DFT-r2SCAN run on K2TiAs2 (010) surface (Ibam) finished: ionization energy = 2.56 eV
DFT-r2SCAN run on CdBeSe2 (010) surface (Pna2_1) finished: ionization energy = 6.13 eV
DFT-r2SCAN run on Na4Ni5O10 (P-1), (2-21) surface finished: ionization energy = 4.51 eV
DFT-r2SCAN run on BeCN2 (100) surface (I-4m2) finished: ionization energy = 6.32 eV
DFT-r2SCAN run on vanadyl arsenate (101) surface (Pnma) finished: ionization energy = 7.52 eV
DFT-r2SCAN run on K4CdAsP (001) surface (P2_1/m) finished: ionization energy = 2.60 eV
r2SCAN+rVV10 run on Bi2Mg8Te5 (11-20) surface (P3m1) finished: ionization energy = 4.89 eV
DFT-r2SCAN run on B1 strontium monoselenide (100) surface finished: ionization energy = 4.75 eV
DFT-r2SCAN run on Cs2RbAg3Bi2 (R-3m), (0001) surface finished: ionization energy = 2.74 eV
DFT-r2SCAN run on B5C2N5 (11-20) surface (P3m1) finished: ionization energy = 5.63 eV
DFT-r2SCAN run on TaNb2N5 (C2/m), (001) surface finished: ionization energy = 6.92 eV
DFT-r2SCAN run on calcium metaborate(II), (010) facet finished: ionization energy = 6.66 eV
r2SCAN+rVV10 run on Bi3SbTe6 (10-2) surface (P2_1/m) finished: ionization energy = 5.09 eV
r2SCAN+U run on Al3CrO6 (0001) surface (R-3) finished: ionization energy = 5.95 eV
DFT-r2SCAN run on SrCu2S2 (100) surface (I4_1/amd) finished: ionization energy = 4.60 eV
DFT-r2SCAN run on CdGa6GeAs8 (110) surface (F-43m) finished: ionization energy = 4.78 eV